We ran PET-MAD-S 1.6 (machine-learned potential) on the (001) surface of diamond cubic Si (Fd-3m) (5.4 Å film, hydrogen-capped) and found that its surface energy relative to the bulk and H2 molecules is 0.606 J/m². We ran GGA-PBE on the (100) surface plane of Ge1 Si1 (#45) (d$_{slab}$ = 10.2 Å, hydrogen termination) (remark: doubtful: it includes the strain energy of another functional's geometry) and found that its surface energy relative to the bulk and H2 molecules is 0.210 J/m². We ran GGA-PBEsol on the (001) surface plane of ST12 germanium (d$_{slab}$ = 9.0 Å, hydrogen termination) (remark: doubtful: it includes the strain energy of another functional's geometry) and found that its surface energy relative to the bulk and H2 molecules is 0.487 J/m². When the (10$\bar{1}$1) surface plane of lonsdaleite (carbon) (#194) (d$_{slab}$ = 8.7 Å, hydrogen termination) is calculated with GGA-PBE, the surface energy relative to the bulk and H2 molecules is -0.951 J/m². We ran revPBE on the (110) surface plane of 3C-silicon carbide (d$_{slab}$ = 13.9 Å, hydrogen termination) (remark: doubtful: it includes the strain energy of another functional's geometry) and found that its surface energy relative to the bulk and H2 molecules is -0.105 J/m². When the (110) surface of Ge3Si (C2/m) (11.4 Å film, hydrogen-capped) is calculated with SevenNet-l3i5 (machine-learned potential), the surface energy relative to the bulk and H2 molecules is 0.445 J/m². We ran PBEsol+D3(BJ) on the (311) surface plane of alpha-tin (d$_{slab}$ = 10.0 Å, hydrogen termination) (remark: doubtful: it includes the strain energy of another functional's geometry) and found that its surface energy relative to the bulk and H2 molecules is 0.685 J/m². We ran GGA-PBEsol on the (100) surface plane of Ge1 Si1 Sn1 (#12) (d$_{slab}$ = 12.4 Å, hydrogen termination) and found that its surface energy relative to the bulk and H2 molecules is 0.451 J/m². We ran GGA-PBE on the (110) surface plane of zincblende SnGe (d$_{slab}$ = 4.3 Å, hydrogen termination) (remark: doubtful: it includes the strain energy of another functional's geometry) and found that its surface energy relative to the bulk and H2 molecules is 0.308 J/m². When the (010) surface of SnGe5 (Imm2) (12.4 Å film, hydrogen-capped) is calculated with GGA-PBEsol, the surface energy relative to the bulk and H2 molecules is 0.382 J/m². We ran PET-OMat-S (machine-learned potential) on the (010) surface plane of Ge1 Si5 (#44) (d$_{slab}$ = 11.6 Å, hydrogen termination) and found that its surface energy relative to the bulk and H2 molecules is 0.090 J/m². When the (001) surface plane of Ge1 Si2 (#15) (d$_{slab}$ = 9.7 Å, hydrogen termination) is calculated with GGA-PBE, the surface energy relative to the bulk and H2 molecules is 0.155 J/m².